Calculated properties

Within a mean-field microkinetic model on RPBE//rev-vdW-DF2 (worse than guessing on published processes), thermal (non-plasma) ALD of MoSi2 on the Mo/Si-terminated tetragonal MoSi2(110) surface, MoCl5 first, then Si2Cl6, then H2 (doses: 10 Pa for 2 s then 100 Pa for 10 s then 100 Pa for 10 s, with 5 s purges) (remark: this model missed its lab check; some by-products' volatility is assumed; no growth of MoSi2; that may be false, as this functional puts deposition too far uphill) is found to have a net GPC (Mo, 100 °C) of 0.00 atoms/nm² and a net GPC (Si, 100 °C) of 0.00 atoms/nm².
molybdenum deposition on a Mo(111) substrate by thermal ALD with sequential CpMo(NO)(CO)2 and O2 exposures (doses: 10 Pa for 2 s then 100 Pa for 10 s, with 5 s purges) was studied in a mean-field microkinetic model on r2SCAN+rVV10//rev-vdW-DF2 (worse than guessing on published processes) (remark: this model missed its lab check; the growth of metal is probably false, as such processes give oxides; the precursor already loosens a ligand as it lands; the model has no sink for the precursor's carbon, so any that stays limits growth; saturation is unsure, as dense layers rebuild the surface; no growth of Mo, with solid MoO2 favoured; that may be false, as this functional puts deposition too far uphill), where its net GPC (Mo, 100 °C) equals 0.00 atoms/nm² and its net GPC (Mo, 200 °C) equals 0.00 atoms/nm².